Calculated properties

1. rhombohedral Sr₃Ca₅Te₈ in R-3m: r²SCAN+rVV10 effective mass of electrons 0.39 m_e
2. tetragonal RbBa₂Ni₂F₁₁ in I4/mmm: r²SCAN+U effective mass of electrons 7.00 m_e
3. InAsO4 in Pnma: DFT (r2SCAN) effective mass of electrons 0.34 m_e
4. monoclinic Sm₃ONSe₂ in C2/m: DFT (r2SCAN) effective mass of electrons 0.98 m_e